DFT results

When a surface Ta atom (bonded to 10 Ta, and to 3 O of the adsorbate; 0.3 Å above the adsorbate-free surface's top heavy atom) beside reacted RuO4 (split into ORu (on Ta) and 3 × O (on Ta)) on bare Ta(110) slab (adsorbed at an areal density of 0.81/nm²) is calculated with r2SCAN+rVV10 (remark: other products may be lower), the min. Ta-Ta bond distance is 2.99 Å, the length of the longest tantalum–tantalum bond is 3.50 Å, the distance from Ta to the nearest O atom of the adsorbate is 2.00 Å and the longest Ta–O(ads) bond length is 2.13 Å.